Calculated properties

- CaScSb2 (I4/mmm), (001) in-plane biaxial strain of +3.6%: r2SCAN+rVV10 density of states within about 0.2 eV of the Fermi energy 0.664 states/eV per atom, energy difference ΔE with respect to the unstrained lattice 19.14 meV per atom, avg. in-plane stress (+ = tension) 2.820 GPa
- Tm2O2Te (P-3m1): PBEsol+U (remark: doubtful: the run may have ended in a false, metastable or unconverged electronic or spin state) density of states within about 0.2 eV of the Fermi energy 0.965 states/eV per atom, near-E_F spin polarization -87.95 %, maximum site-projected spin moment 1.785 Bohr magnetons
- copper(II) sulphide (F-43m): rSCAN density of states within about 0.2 eV of the Fermi energy 0.808 states/eV per atom, Fermi velocity averaged over the Fermi surface 5.005 10⁵ m/s
- HfFePd6 (P4/mmm): vdW-DF-cx density of states within about 0.2 eV of the Fermi energy 0.448 states/eV per atom, near-E_F spin polarization -16.14 %, maximum site-projected spin moment 3.318 Bohr magnetons